Simulation summary

Compound	Space group	Case	Theory	Work function [eV]
Zr3C2S	P63/mmc	(10-11) surface, ending in Zr over C, S (out of CS), 2 Zr (out of 3 Zr), Zr, C (out of CS) and C	r2SCAN	3.3
GdNi4B(0001)	P6/mmm	top layer GdNi2, then 3 Ni	r2SCAN	4.0
CsCl-type MgRh	Pm-3m	(100) surface, ending in Mg over Rh	r2SCAN	3.1
Sr3CaFe4O12(100)	Amm2	top layer Fe2O3, then O	r2SCAN	5.9
Ca2ScHfBi4(100)	P2/m	top layer a half layer of Bi, then CaSc	r²SCAN+rVV10	3.9
CoGa5(101)	I4/mcm	top layer Ga, then Co	r2SCAN	4.2
TbAuGe(10-12)	P6_3mc	top layer a half layer of Au, then Ge	r2SCAN	4.3
CaAu5Zn(110)	I-4m2	top layer Au, then AuZn	r2SCAN	4.8
HfRuSb	F-43m	(111) surface, ending in Hf over Ru	r2SCAN	3.2
Sc2Cr4Si5(101)	Ibam	top layer Si, then Sc	r2SCAN	4.0
CaBi2RhO6(10-1)	P2_1/c	top layer 2 O, then O	r2SCAN	4.8
SrCaPd2Sn4(100)	Amm2	top layer a half layer of SrPd, then Sn	r2SCAN	2.7
Sc3Zn5(101)	I4/mmm	top layer Sc, then Zn and Sc	r2SCAN	3.2
MnSiON	Pca21	(001) surface, ending in half a plane of O over Si	r2SCAN	4.7
NdNi2In(001)	Pmma	top layer In, then Nd	r2SCAN	3.8
GeSi64	P-43m	(110) surface, ending in half a plane of Si over GeSi16	r2SCAN	5.1
YZrSb(110)	I4/mmm	top layer YSb, then Zr	r²SCAN+rVV10	3.5
Co2TiGa(111)	Fm-3m	top layer a half layer of Ti, then Co	r2SCAN	3.2
ScMgAu2Si2(10-11)	P-6m2	top layer a half layer of Au, then Sc	r2SCAN	3.5
Sb8S9	R-3m	(0001) surface, ending in S over Sb, S, Sb, S and Sb	r²SCAN+rVV10	5.0
NdNi2Sn2	P4/nmm	(001) surface, ending in Nd over Sn	r2SCAN	2.4
L12 Cu3Zn(100)	-	top layer 2 Cu, then CuZn	r2SCAN	4.5
Sc4C2As(001)	Cmcm	top layer ScAs, then Sc	r2SCAN	3.7
ε-Fe5Al8(211)	-	top layer a half layer of Al, then 2 Al and 2 Al	r2SCAN	4.3